With HSE06 on r²SCAN geometries, we obtain for an O atom (bonded to 2 In and 2 Zn; 3.04 Å from the defect) at interstitial H (charge -1; as a hydroxyl; nearest metals Zn at 2.2 Å, Ga at 2.2 Å, Ga at 2.6 Å, Zn at 2.8 Å and In at 3.1 Å) in am-InGaZnO4 (remark: such values missed their lab check; a learned potential made the glass; metals trap two of the electrons, and in HSE06 such forms are almost never as stable as charge +1; includes a lasting rearrangement of the glass) a quadrupole coupling C_Q of ¹⁷O of 1.69 MHz. With LAK on r²SCAN geometries, we obtain for an O atom (bonded to 2 In and 1 Ga; 3.06 Å from the defect) at interstitial H (charge -1; as a hydroxyl; nearest metals Zn at 2.6 Å, Ga at 2.6 Å, In at 2.8 Å, Ga at 2.9 Å and Zn at 3.3 Å) in amorphous oxide with a metal composition of In:Ga:Zn = 3:2:1 (remark: such values missed their lab check; a learned potential made the glass; metals trap two of the electrons, and in HSE06 such forms are almost never as stable as charge +1; includes a lasting rearrangement of the glass) a quadrupole coupling C_Q of ¹⁷O of 4.94 MHz. With LAK on r²SCAN geometries, we obtain for an O atom (bonded to 4 In; 2.97 Å from the defect) at interstitial H (charge +1; as a hydroxyl; nearest metals Zn at 2.5 Å, In at 2.6 Å, Ga at 2.6 Å, In at 3.3 Å and Ga at 3.4 Å) in amorphous oxide with a metal composition of In:Ga:Zn = 4:2:3 (remark: such values missed their lab check; a learned potential made the glass; includes a lasting rearrangement of the glass) a quadrupole coupling C_Q of ¹⁷O of 2.33 MHz. With DFT-r2SCAN, we obtain for an O atom (bonded to 2 In and 2 Zn at 1.89 to 2.15 Å) in amorphous oxide with a metal composition of In:Ga:Zn = 4:1:1 (quenched structure 3, no defects) (remark: such values missed their lab check; a learned potential made the glass) a quadrupole coupling C_Q of ¹⁷O of 2.86 MHz and a field-gradient asymmetry η of 0.63. With DFT-r2SCAN, we obtain for an O atom (bonded to 3 In; 2.52 Å from the defect) at interstitial H (charge -1; as H on metal; nearest metals In at 1.9 Å, In at 2.0 Å, In at 2.8 Å, In at 2.8 Å and In at 3.1 Å) in am-In2O3 (remark: such values missed their lab check; a learned potential made the glass; usually not the lowest form at this charge; includes a lasting rearrangement of the glass) a quadrupole coupling C_Q of ¹⁷O of 3.98 MHz and a field-gradient asymmetry η of 0.28. With LAK on r²SCAN geometries, we obtain for an O atom (bonded to 1 In, 1 Ga and 2 Zn; 3.15 Å from the defect) at interstitial H (charge -1; as H on metal; nearest metals Zn at 1.7 Å, Zn at 1.7 Å, Zn at 2.7 Å, In at 2.9 Å and Zn at 3.0 Å) in amorphous In-Ga-Zn oxide (In:Ga:Zn = 1:1:2) (remark: such values missed their lab check; a learned potential made the glass; usually not the lowest form at this charge) a quadrupole coupling C_Q of ¹⁷O of -4.10 MHz. Calculations on an O atom (bonded to 1 In and 3 Zn; 2.98 Å from the defect) at an O vacancy holding two H (charge +2; as one H on metal and a hydroxyl; the missing O was bonded to 3 In and 1 Zn; nearest metals Zn at 1.9 Å, In at 2.2 Å, In at 2.2 Å, In at 2.7 Å and Zn at 3.3 Å) in amorphous ternary oxide containing indium and zinc in a mole ratio of 1 to 1 with LAK on r²SCAN geometries (remark: such values missed their lab check; a learned potential made the glass; the structure isn't a minimum in HSE06) yield a quadrupole coupling C_Q of ¹⁷O of -1.37 MHz. With LAK on r²SCAN geometries, we obtain for an O atom (bonded to 2 In and 2 Zn; 3.99 Å from the defect) at interstitial H (charge +1; as a hydroxyl; nearest metals In at 2.6 Å, In at 2.7 Å, In at 2.7 Å, Zn at 2.9 Å and Ga at 3.0 Å) in amorphous oxide with a metal composition of In:Ga:Zn = 3:1:2 (remark: such values missed their lab check; a learned potential made the glass; the structure isn't a minimum in HSE06) a quadrupole coupling C_Q of ¹⁷O of -2.10 MHz. With DFT-r2SCAN, we obtain for an O atom (bonded to 2 In and 2 Zn; 2.57 Å from the defect) at interstitial H (charge -1; as H on metal; nearest metals In at 2.0 Å, In at 2.1 Å, Zn at 2.4 Å, Zn at 2.6 Å and Zn at 2.7 Å) in amorphous ternary oxide containing indium and zinc in a mole ratio of 1 to 3 (remark: such values missed their lab check; a learned potential made the glass; usually not the lowest form at this charge) a quadrupole coupling C_Q of ¹⁷O of 3.60 MHz and a field-gradient asymmetry η of 0.46. With HSE06 on r²SCAN geometries, we obtain for an O atom (bonded to 2 In and 2 Ga at 1.90 to 2.33 Å) in amorphous ternary oxide containing indium and gallium in a mole ratio of 2 to 1 (quenched structure 2, no defects) (remark: such values missed their lab check; a learned potential made the glass) a quadrupole coupling C_Q of ¹⁷O of 2.37 MHz. Calculations on an O atom (bonded to 2 In and 1 Zn; 3.10 Å from the defect) at interstitial H (charge -1; as a hydroxyl; nearest metals Zn at 2.3 Å, In at 2.5 Å, Zn at 2.5 Å, In at 2.6 Å and Ga at 2.7 Å) in amorphous oxide with a metal composition of In:Ga:Zn = 2:1:2 with HSE06 on r²SCAN geometries (remark: such values missed their lab check; a learned potential made the glass; it may ionize in a larger cell; metals trap two of the electrons, and in HSE06 such forms are almost never as stable as charge +1; includes a lasting rearrangement of the glass) yield a quadrupole coupling C_Q of ¹⁷O of 4.47 MHz. With LAK on r²SCAN geometries, we obtain for an O atom (bonded to 1 In, 1 Ga and 1 Zn; 2.54 Å from the defect) at an O vacancy (charge 0; the missing O was bonded to 1 In, 1 Ga and 2 Zn; nearest metals Ga at 1.7 Å, In at 1.9 Å, Zn at 2.0 Å, Zn at 2.6 Å and Ga at 2.8 Å) in amorphous oxide with a metal composition of In:Ga:Zn = 2:1:3 (remark: such values missed their lab check; a learned potential made the glass; it may ionize in a larger cell) a quadrupole coupling C_Q of ¹⁷O of 4.86 MHz. With HSE06 on r²SCAN geometries, we obtain for an O atom (bonded to 2 Ga and 1 Zn; 3.33 Å from the defect) at an O vacancy (charge +2; the missing O was bonded to 1 In and 2 Ga; nearest metals Ga at 2.2 Å, In at 2.3 Å, Ga at 2.4 Å, Ga at 3.4 Å and Zn at 3.5 Å) in amorphous oxide with a metal composition of In:Ga:Zn = 2:3:1 (remark: such values missed their lab check; a learned potential made the glass) a quadrupole coupling C_Q of ¹⁷O of 5.77 MHz. With LAK on r²SCAN geometries, we obtain for an O atom (bonded to 3 Ga; 3.15 Å from the defect) at interstitial H (charge -1; as a hydroxyl; nearest metals Ga at 2.5 Å, Ga at 2.5 Å, Ga at 2.8 Å, Ga at 3.0 Å and Ga at 3.0 Å) in amorphous Ga2O3 (remark: such values missed their lab check; a learned potential made the glass; metals trap two of the electrons, and in HSE06 such forms are almost never as stable as charge +1; includes a lasting rearrangement of the glass) a quadrupole coupling C_Q of ¹⁷O of 5.14 MHz. With DFT-r2SCAN, we obtain for an O atom (bonded to 2 In and 2 Ga; 2.97 Å from the defect) at an O vacancy holding two H (charge +2; as one H on metal and a hydroxyl; the missing O was bonded to 4 Ga; nearest metals Ga at 1.8 Å, Ga at 2.0 Å, Ga at 2.2 Å, Ga at 2.2 Å and Ga at 3.3 Å) in amorphous In-Ga oxide (In:Ga = 1:2) (remark: such values missed their lab check; a learned potential made the glass) a quadrupole coupling C_Q of ¹⁷O of -1.77 MHz and a field-gradient asymmetry η of 0.62. Calculations on an O atom (bonded to 2 Ga and 1 Zn; 3.52 Å from the defect) at interstitial H (charge -1; as a hydroxyl; nearest metals Zn at 2.5 Å, In at 2.7 Å, Ga at 2.8 Å, In at 2.8 Å and In at 3.0 Å) in amorphous oxide with a metal composition of In:Ga:Zn = 1:3:2 with LAK on r²SCAN geometries (remark: such values missed their lab check; a learned potential made the glass; metals trap two of the electrons, and in HSE06 such forms are almost never as stable as charge +1; includes a lasting rearrangement of the glass) yield a quadrupole coupling C_Q of ¹⁷O of 3.75 MHz. With HSE06 on r²SCAN geometries, we obtain for an O atom (bonded to 3 Ga; 3.23 Å from the defect) at interstitial H (charge -1; as H on metal; nearest metals Ga at 1.6 Å, Zn at 1.8 Å, Ga at 2.9 Å, Ga at 3.2 Å and Zn at 3.2 Å) in amorphous ternary oxide containing gallium and zinc in a mole ratio of 2 to 1 (remark: such values missed their lab check; a learned potential made the glass; usually not the lowest form at this charge; includes a lasting rearrangement of the glass) a quadrupole coupling C_Q of ¹⁷O of 6.11 MHz. Calculations on an O atom (bonded to 2 In and 1 Ga at 1.89 to 2.12 Å) in amorphous oxide with a metal composition of In:Ga:Zn = 2:2:1 (quenched structure 6, no defects) with LAK on r²SCAN geometries (remark: such values missed their lab check; a learned potential made the glass) yield a quadrupole coupling C_Q of ¹⁷O of 5.24 MHz. With LAK on r²SCAN geometries, we obtain for an O atom (bonded to 2 Ga and 1 Zn at 1.84 to 2.12 Å) in amorphous Ga-Zn oxide (Ga:Zn = 1:1) (defect-free, quenched sample 2) (remark: such values missed their lab check; a learned potential made the glass) a quadrupole coupling C_Q of ¹⁷O of 5.44 MHz. Calculations on an O atom (bonded to 3 In at 2.10 to 2.13 Å) in amorphous oxide with a metal composition of In:Ga:Zn = 10:1:1 (quenched structure 1, no defects) with r²SCAN with semicore states (remark: such values missed their lab check; a learned potential made the glass) yield a quadrupole coupling C_Q of ¹⁷O of 6.05 MHz. Calculations on an O atom (bonded to 2 Ga and 1 Zn; to 2 Ga and 2 Zn without the defect; 2.81 Å from the defect) at an O vacancy holding two H (charge +2; as one H on metal and a hydroxyl; the missing O was bonded to 1 In, 1 Ga and 1 Zn; nearest metals Ga at 2.1 Å, Zn at 2.5 Å, In at 2.7 Å, Zn at 3.3 Å and Ga at 3.5 Å) in amorphous oxide with a metal composition of In:Ga:Zn = 1:3:6 with LAK on r²SCAN geometries (remark: such values missed their lab check; a learned potential made the glass) yield a quadrupole coupling C_Q of ¹⁷O of 3.39 MHz. Calculations on an O atom (bonded to 2 In and 1 Ga at 1.82 to 2.23 Å) in amorphous oxide with a metal composition of In:Ga:Zn = 3:1:1 (quenched structure 4, no defects) with r²SCAN with semicore states (remark: such values missed their lab check; a learned potential made the glass; the sign means little, as η is near 1) yield a quadrupole coupling C_Q of ¹⁷O of 3.11 MHz. Calculations on an O atom (bonded to 4 In at 2.10 to 2.26 Å) in amorphous In-Zn oxide (In:Zn = 5:1) (defect-free, quenched sample 2) with LAK on r²SCAN geometries (remark: such values missed their lab check; a learned potential made the glass; the sign means little, as η is near 1) yield a quadrupole coupling C_Q of ¹⁷O of 1.81 MHz. With DFT-r2SCAN, we obtain for an O atom (bonded to 2 In and 1 Zn; to 3 In and 1 Zn without the defect; 2.78 Å from the defect) at an O vacancy holding one H (charge -1; as H on metal; the missing O was bonded to 3 In and 1 Zn; nearest metals Ga at 1.6 Å, In at 1.7 Å, In at 2.4 Å, Zn at 3.0 Å and In at 3.6 Å) in amorphous oxide with a metal composition of In:Ga:Zn = 2:1:1 (remark: such values missed their lab check; a learned potential made the glass; metals trap two of the electrons, and in HSE06 such forms are almost never as stable as charge +1) a quadrupole coupling C_Q of ¹⁷O of 4.78 MHz and a field-gradient asymmetry η of 0.34.